Calculated properties

slab model of the antipolar orthorhombic Pbca Hf₀.₅Zr₀.₅O₂ (100) surface (free-standing, 6 cation layers), orientation referred to a 10.0 Å × 5.2 Å × 5.1 Å cell, cation planes alternately Hf and Zr, 2 surface O per 27 Å² on each face replaced with 2 F apiece by HSE06 on r2SCAN+rVV10 geometries (remark: not checked against measurements; the bare film is only metastable) -> E(products) − E(reactants) per O replaced by 2 F when the clean slab reacts with HF and liberates H₂O -2.356 eV, IE shift vs. bare film (from bulk Ev, avg. of both faces) 0.16 eV
MoN in Pnma, O trapped at a vacancy of N by PBEsol on rescaled r2SCAN geometries (remark: not checked against measurements; the lowest interstitial has a host atom off its site, which may take a high barrier to reach; in the undisturbed crystal it would dissolve less, bind to vacancies much more strongly and perhaps move faster) -> log10 of the vacancy concentration per host atom required to trap 50% of the O at 100 °C -56.2, log10 of the vacancy concentration per host atom required to trap 50% of the O at 400 °C -31.1, log10 of the vacancy concentration per host atom required to trap 50% of the O at 800 °C -19.5
cyclo[CCHCHCHCH] adsorbed on Ir(111) precovered with 3.9 N per nm², 1.03 nm² cell by rev-vdW-DF2 -> net QTAIM charge on the adsorbate -0.17 e, ΔΦ_ads -0.69 eV, top harmonic vibrational frequency of the adsorbed species 3136 cm-1
aqueous oxidation of the Si-Sb bond of SiF3-SbH2 (a cluster model of antimony-doped silicon) by H2O2, multistep oxidation in 1 M etchant with 3 extra explicit solvent waters by ωB97M-V/SMD//B3LYP-D4 (remark: this method missed its lab check) -> Eel(reactant complex) − Eel(separated reactants) -22.3 kJ mol⁻¹, ΔE_elec of TS1 (Si–O formation, H transfer) vs. separated reactants -14.4 kJ mol⁻¹, electronic energy of INT (adduct) relative to infinitely separated reactants -21.8 kJ mol⁻¹, electronic energy of the second transition state relative to the separated reactants, Sb-O forms, Si-Sb breaks, O-O breaks and H transfer 7.1 kJ mol⁻¹, Eel(product complex) − Eel(separated reactants) -482.8 kJ mol⁻¹
gaseous SiMe2F2, name: difluorodimethylsilane by binary-encounter-Bethe (BEB) theory on G0W0 levels//ωB97X-D3(BJ) (remark: not checked against measurements) -> electron impact energy at maximum σ_ion 88 eV
gaseous Si(OMe)3(acac), name: (acetylacetonato)trimethoxysilane by binary-encounter-Bethe (BEB) theory on G0W0 levels//ωB97X-D3(BJ) (remark: not checked against measurements) -> σ_ion (total, electron impact, 10 eV) 0.0897 Å², σ_ion (total, electron impact, 12 eV) 1.16 Å², σ_ion (total, electron impact, 15 eV) 3.73 Å², σ_ion (total, electron impact, 20 eV) 10.6 Å², σ_ion (total, electron impact, 30 eV) 21.1 Å², σ_ion (total, electron impact, 50 eV) 30.5 Å²
ordered inverse spinel zinc orthostannate in P4₁22, palladium on the tin site (PdSn) by HSE (remark: less sure for a partly filled d or f shell; a charge may not be stable; the host's gap may be too narrow) -> (+/0) CTL above the VBM 0.28 eV, (+/0) CTL below the CBM 3.03 eV
SiO₂ on (001)-oriented Si (structure model 3), Si dangling bond (backed by three Si, a centre of the Pb family) near the interface, 0.9 Å into the Si from interface 1, total charge 0, reaction: Si-H + H2O → Si-OH + H2 by HISS + transition-state theory with a kT/h prefactor (remark: one path at one site in one model; the reactants have a lower arrangement; not checked against measurements) -> lg(kf/s⁻¹), ZPE-corrected, at 125 °C -3.7, lg(kf/s⁻¹), ZPE-corrected, at 400 °C 3.3
C6H6 adsorbed on Si/Ti-terminated C54-TiSi2(131) (axes a < b < c) by RPBE//rev-vdW-DF2 (remark: the same calculation in rev-vdW-DF2 missed its lab check) -> adsorption energy E_ads (negative = bound) -0.10 eV, formation energy with CH₄(g) and H₂(g) as reference states 6.90 eV
α-aluminium oxide, platinum at an interstitial site (Ptᵢ), charge -1, spin 1/2, about C1 symmetry, nucleus: Al with 4 O at 1.77 to 2.00 Å, 2.29 Å from the atom with the most spin by HSE (remark: this charge is never the stable one; the isotropic part lacks core polarization) -> isotropic component of the aluminum-27 hyperfine interaction 125 MHz, ²⁷Al anisotropic hyperfine constant b (A∥ = a + 2b) 5.90 MHz
amorphous oxide with a metal composition of In:Ga:Zn = 10:1:1, In atom (bonded to 5 O; to 6 O without the defect; 3.82 Å from the defect) at interstitial H (charge +1; as a hydroxyl; nearest metals Zn at 2.5 Å, In at 2.8 Å, In at 2.9 Å, In at 3.0 Å and In at 3.0 Å) by r²SCAN (remark: such values missed their lab check, which had only other elements; a learned potential made the glass; the structure isn't a minimum in HSE06; includes a lasting rearrangement of the glass; the sign means little, as η is near 1) -> ¹¹⁵In quadrupole coupling C_Q (eQV_zz/h) -267 MHz, EFG tensor asymmetry 0.92
the reaction chd* → cyclo[CH2CHCHCHCHCH]* + H* on Mo(110) precovered with 2.3 (EtCp) per nm², 1.75 nm² cell, chd: 1,3-cyclohexadiene by r2SCAN+rVV10//rev-vdW-DF2 (remark: the same calculation in rev-vdW-DF2 missed its lab check on clean surfaces' barriers) -> transition-state energy relative to the adsorbed reactant 0.24 eV
non-crystalline In-Zn oxide of metal composition In:Zn = 1:5, In atom (bonded to 5 O; 3.11 Å from the defect) at interstitial H (charge +1; as a hydroxyl; nearest metals Zn at 2.4 Å, Zn at 2.5 Å, Zn at 2.5 Å, Zn at 2.6 Å and Zn at 2.6 Å) by r²SCAN (remark: such values missed their lab check, which had only other elements; a learned potential made the glass; includes a lasting rearrangement of the glass) -> ¹¹⁵In quadrupole coupling C_Q (eQV_zz/h) -118 MHz, EFG tensor asymmetry 0.22
Ta₄N₅ in I4/m, magnesium on the tantalum site (MgTa), rich limits from the elemental reference phases or the onset of spontaneous vacancy formation, neglecting secondary compound phases by PBEsol on r2SCAN geometries (remark: not checked against measurements) -> solution energy of Mg under Ta-rich conditions, relative to bulk Mg 0.62 eV, solution energy of Mg under N-rich conditions, relative to bulk Mg -2.22 eV
non-crystalline In-Ga oxide of metal composition In:Ga = 3:1, O atom (bonded to 2 In and 1 Ga; 2.89 Å from the defect) at interstitial H (charge +1; as a hydroxyl; nearest metals Ga at 2.4 Å, In at 2.6 Å, In at 2.7 Å, In at 2.9 Å and In at 3.1 Å) by r²SCAN (remark: such values missed their lab check; a learned potential made the glass) -> electric quadrupole coupling constant C_Q of the O-17 nucleus 6.29 MHz, EFG tensor asymmetry 0.42
Mn adatom on Hf(0001) by GGA-PBEsol (remark: the same calculation in r2SCAN+rVV10 missed its lab check on metal adatoms; one such structure, met by chance) -> adsorption energy from the free atom, once it has entered or rearranged the surface -3.977 eV
gaseous GaOCl, name: chlorooxogallium by G0W0@ωB97X-D3(BJ)//ωB97X-D3(BJ) (remark: not checked against measurements) -> binding energy of occupied level 8, counted from the highest, with levels of like energy grouped 29.5 eV
the gas-phase protolysis Hf(CH3O)3F + CH3OH → Hf(CH3O)4 + HF by PW6B95-D3(BJ)//ωB97X-D3(BJ) (remark: the same calculation in ωB97M-V missed its lab check on transition metals' reaction enthalpies) -> enthalpy change from reactants to products at 298 K 47.4 kJ mol⁻¹
non-crystalline In-Zn oxide of metal composition In:Zn = 5:1, O atom (neighbours Zn at 2.06 Å (which has 5 O), In at 2.15 Å (5 O), In at 2.24 Å (6 O), In at 2.40 Å (5 O); 3.84 Å from the defect) at an O vacancy (charge 0; the missing O was bonded to 4 In; nearest metals In at 1.8 Å, In at 2.0 Å, In at 2.8 Å, In at 2.8 Å and In at 3.7 Å), spectrum broadened by 1 eV, photon energies calibrated using the experimental ZnO peak by r2SCAN with half a core hole (remark: not checked against measurements; a learned potential made the glass; the structure isn't a minimum in HSE06; it may ionize in a larger cell; includes a lasting rearrangement of the glass) -> σ_peak (O K-edge absorption, 1st of 3 peaks) 0.90 Mb, absolute height of the 2nd of 3 peaks in the oxygen K-edge absorption spectrum 1.03 Mb, O K-edge absorption cross section at the 3rd of 3 peaks 0.95 Mb
MgO in Fm-3m, Al on Mg's site next to interstitial H, charge 0, Cs symmetry, local vibrational mode: the 4th highest of 4, mainly a stretch of O-Al by r²SCAN (remark: its lab check passed, but had no case like this; may lie within the host's longitudinal optical band) -> ν_harm 737 cm-1, harmonic vibrational frequency with ¹⁸O substituted for ¹⁶O at an O site 1.79 Å from the defect Al atom 727 cm-1
non-crystalline In-Zn oxide of metal composition In:Zn = 1:1, O atom (of a hydroxyl; neighbours In at 2.16 Å (which has 6 O), In at 2.22 Å (5 O); H at 0.978 Å; 0.98 Å from the defect) at interstitial H (charge -1; as a hydroxyl; nearest metals Zn at 2.5 Å, In at 2.6 Å, In at 2.8 Å, Zn at 2.8 Å and In at 3.5 Å) by r2SCAN ΔSCF (remark: a learned potential made the glass; it may ionize in a larger cell; metals trap two of the electrons, and in HSE06 such forms are almost never as stable as charge +1; includes a lasting rearrangement of the glass; without the cell's charged background, about 0.2 eV higher per unit of positive charge) -> O 1s chemical shift in binding energy, referenced to the average of all O sites in the defect-free film 1.13 eV
a shorted capacitor of polar (Pca21) ZrO2 (001) between Mo(110) electrodes, 8 cation planes thick, bcc Mo strained to fit the film, abrupt single-domain model, polarization counted from cubic fluorite, with 1/2 N added for each outermost cation at its top interface, polarized away from the top interface by PBEsol on r2SCAN+rVV10 geometries (remark: not checked against measurements) -> out-of-plane electric field in the film (negative when opposite to the polarization) -0.3 MV/cm
hydroxylated monoclinic ZrO2(-111), with 4.5 bridging OH per nm², surface O atom (bonded to 3 Zr, and to Si of the adsorbate; 0.9 Å below the adsorbate-free surface's top heavy atom) beside intact adsorbed SiH2I2, coverage 0.75 per nm² by r2SCAN ΔSCF on r2SCAN+rVV10 geometries (remark: its lab check passed, but had no case like this; at best metastable, as a reacted form is lower; a bond of the surface opens) -> EB(O 1s) (adsorbate-free surface E_vac = 0, calibrated to one experimental line) 535.12 eV, O 1s relative binding energy (substrate line set to zero) 0.46 eV, initial-state term of ΔEB(O 1s) relative to the substrate line 0.25 eV, final-state component of the O 1s CLS (referenced to the substrate line) 0.21 eV
Al(CH3CH(CH2)CH3)2(Me-amd) adsorbed on Al-terminated θ-CuAl2(001), Me-amd: N,N'-dimethylacetamidinate by detailed balance with unit sticking on optB88-vdW//rev-vdW-DF2 (remark: the same calculation in rev-vdW-DF2 missed its lab check on binding energies) -> log10 k_des(200 °C) in s⁻¹ -0.3
near-interface P vacancy, Al₂O₃ on In-terminated (001) InP, distance into InP from interface 1 of 2.0 Å, interface 1 being the upper (001) face of InP with cation termination, against Al₂O₃, neighbours 4 In by HSE (remark: one site in one model) -> net spin polarization N↑ − N↓ in charge state -1 0.00 μB, minimum indium–indium separation across the vacancy in the -1 charge state 2.81 Å
hydroxylated monoclinic HfO₂ (-111) facet with 2.3 terminal OH and 2.3 μ-OH groups per nm², O atom (in C6H14O3V; bonded to C and V, and to Hf of the surface; one of 2 alike) of the adsorbed product of the step O-H* + VO(OiPr)3 → O-VO(OiPr)2* + iPrOH, adsorbate coverage of 0.76 per nm² by HSE06 ΔSCF on r2SCAN+rVV10 geometries (remark: not checked against measurements; the product may have lower forms) -> core-level O 1s binding-energy shift (relative to O bonded to C and V in gaseous VO(OiPr)3) -0.13 eV
CH₃CH(CH₃)N on Co/Si-terminated CoSi₂(110) by r2SCAN+rVV10//rev-vdW-DF2 (remark: the same calculation in rev-vdW-DF2 missed its lab check) -> energy of formation from CH₄(g), NH₃(g) and H₂(g) 1.21 eV
OH-terminated amorphous InGaZnO₄ (6.9 OH nm⁻²), reaction O-H* + ZrCl4 → O-ZrCl3* + HCl (first ligand exchange), slab area 1.16 nm² per cell by r2SCAN+rVV10 (remark: not checked against measurements; one patch of a glass that a learned potential made; other bonds change too) -> reaction energy from separated reactants to separated products -1.33 eV, ΔE_rxn from separated reactants to products still adsorbed on the surface -1.66 eV, E_des of the gas-phase product 0.34 eV
decomposition of Ta(CH₃)₃Cl₂* to Ta(CH₂)(CH₃)₂Cl₂* + H* over silicon-terminated TaSi₂(10-12) with preadsorbed iodine (6.5 atoms/nm²), cell cross-section 1.53 nm^2 by optB88-vdW//rev-vdW-DF2 (remark: the same calculation in rev-vdW-DF2 missed its lab check on clean surfaces' barriers; the surface itself rearranges; the layer rearranges into a higher form than its reference, and a lower one may exist; the search may have missed a lower arrangement of the layer; it binds differently on the clean surface) -> coverage-induced shift of the transition-state energy from its clean-surface value, both relative to the gas phase 2.38 eV
gaseous ZnH(NiPr2), name: (diisopropylamido)hydridozinc by G0W0@ωB97X-D3(BJ)//ωB97X-D3(BJ) (remark: not checked against measurements) -> binding energy of occupied level 8, counted from the highest, with levels of like energy grouped 12.6 eV, binding energy of occupied level 9, counted from the highest, with levels of like energy grouped 13.7 eV, binding energy of occupied level 10, counted from the highest, with levels of like energy grouped 13.8 eV, binding energy of occupied level 11, counted from the highest, with levels of like energy grouped 14.2 eV, binding energy of occupied level 12, counted from the highest, with levels of like energy grouped 14.2 eV, binding energy of occupied level 13, counted from the highest, with levels of like energy grouped 14.5 eV
an As dangling bond (backed by one Al, one Ga and one In) with added Br near the interface of Al2O3 on As-terminated In0.5Ga0.5As(001), 0.8 Å into the In0.5Ga0.5As from interface 2, the lower As-terminated (001) face of In0.5Ga0.5As against Al2O3 by HSE (remark: one site in one model; the passivant doesn't stay bonded at the defect; the defect moves or rebonds away from this site) -> net spin polarization N↑ − N↓ in charge state -2 0.00 μB, shortest bond length of the Br atom, to Al, charge state -2 2.501 Å, partial charge of the bromine atom from intrinsic atomic orbitals, charge state -2 -0.13 e
titanium diboride (TiB₂) in P6/mmm, iridium on the boron site (IrB), rich limits from the elemental reference phases or the onset of spontaneous vacancy formation, neglecting secondary compound phases by optB86b-vdW on r2SCAN geometries (remark: not checked against measurements; may not be converged with the cell's size) -> solution energy of Ir under Ti-rich conditions, relative to bulk Ir 4.72 eV, solution energy of Ir under B-rich conditions, relative to bulk Ir 6.36 eV